Simulation summary

Ca7 O48 Ta16 Te1 in I4/mmm was studied in G0W0 from r2SCAN, before the exciton, where its calculated fundamental gap from G0W0 without electron–hole interaction equals 2.58 eV.
Within G0W0 from r2SCAN, before the exciton, Al1 B4 H1 N4 O6 Si2 in P-1 is found to have a calculated fundamental gap from G0W0 without electron–hole interaction of 6.26 eV.
Within G0W0 from r2SCAN, before the exciton, O64 Ru1 Sn7 Zr24 in P-43m is found to have a calculated fundamental gap from G0W0 without electron–hole interaction of 3.60 eV.
Ca2 O8 Ti3 in C2/m was studied in G0W0 from r2SCAN, before the exciton, where its calculated fundamental gap from G0W0 without electron–hole interaction equals 4.89 eV.
AlSbO4 in Pna21 was studied in G0W0 from r2SCAN, before the exciton, where its calculated fundamental gap from G0W0 without electron–hole interaction equals 4.83 eV.
Within G0W0 from r2SCAN, before the exciton, Br1 Cd2 H1 S4 Zn2 in P2₁/m is found to have a calculated fundamental gap from G0W0 without electron–hole interaction of 3.34 eV.
Mo1 O10 Ti1 V2 in Pc was studied in G0W0 from r2SCAN, before the exciton, where its calculated fundamental gap from G0W0 without electron–hole interaction equals 3.52 eV.
Within G0W0 from r2SCAN, before the exciton, F10 K12 Si1 Te3 in Im-3m is found to have a calculated fundamental gap from G0W0 without electron–hole interaction of 4.85 eV.
Within G0W0 from r2SCAN, before the exciton, F8 S1 in P-1 is found to have a calculated fundamental gap from G0W0 without electron–hole interaction of 11.96 eV.
Br3 Cd1 In1 in Pnma was studied in G0W0 from r2SCAN, before the exciton, where its calculated fundamental gap from G0W0 without electron–hole interaction equals 3.55 eV.
Mg31 O40 Pb1 Zn8 in I4/m was studied in G0W0 from r2SCAN, before the exciton, where its calculated fundamental gap from G0W0 without electron–hole interaction equals 4.14 eV.
Within G0W0 from r2SCAN, before the exciton, Al1 Ge2 Mg2 P5 in C222₁ is found to have a calculated fundamental gap from G0W0 without electron–hole interaction of 2.36 eV.
Within G0W0 from r2SCAN, before the exciton, Al3 Ba1 Li1 N4 in I4₁/a is found to have a calculated fundamental gap from G0W0 without electron–hole interaction of 4.22 eV.
Within G0W0 from r2SCAN, before the exciton, As3 Ho2 O12 Tl1 in Fddd (remark: 4f levels left out) is found to have a calculated fundamental gap from G0W0 without electron–hole interaction of 4.88 eV.
Within G0W0 from r2SCAN, before the exciton, Na2C2O4 in P21/c is found to have a calculated fundamental gap from G0W0 without electron–hole interaction of 7.54 eV.
ordered In₁.₅Al₀.₅O₃ in R-3 was studied in G0W0 from r2SCAN, before the exciton, where its calculated fundamental gap from G0W0 without electron–hole interaction equals 3.81 eV.